Simulation summary

WSSe (P3m1), sheet, 3 layers | HSE06@PBE (remark: doubtful) | ionization potential (IP): 5.9 eV
NbOI2 (C2), sheet, 2 layers | PBE+D3(BJ) | ionization potential (IP): 5.2 eV
As2Se3 (P21/c), sheet, 2 layers | LDA | ionization potential (IP): 5.3 eV
sphalerite-type cadmium telluride(110) surface, 7.0 Å film | vdW-DF-C09 | ionization potential (IP): 5.2 eV; vs experiment: ionisation energy 5.79 eV (single crystal, (110) face, 1x1 surface)
rock-salt yttrium nitride(001) surface, 12.3 Å film | PBE | ionization potential (IP): 3.2 eV
Pt4Se3S3Te2, sheet | SCAN (remark: doubtful) | ionization potential (IP): 5.0 eV
α-quartz silica(0001) surface (P3_221), 7.3 Å film | HSE06@PBE | ionization potential (IP): 9.9 eV; vs experiment: SiO2 (amorphous): ionisation energy 9.4 eV
ordered Cd0.5Hg0.5S(11-20) surface (R3m), 4.1 Å film | PBEsol | ionization potential (IP): 5.7 eV
tetragonal silicon disulfide(110) surface (I-42d), 11.7 Å film | LDA | ionization potential (IP): 6.9 eV
Sb3GaSe4Te2, sheet | LDA (remark: doubtful) | ionization potential (IP): 5.0 eV
wurtzite InSb (P63mc), (10-10) surface, 8.1 Å film | PBE | ionization potential (IP): 4.6 eV; vs experiment: InSb (F-43m): ionisation energy 4.77 eV (photothreshold)
B2 KCl (Pm-3m), (110) surface, 16.3 Å film | HSE06@PBE | ionization potential (IP): 6.6 eV; vs experiment: KCl (phase not stated): ionisation energy 8.6 eV (valence band below vacuum level, electron absorption)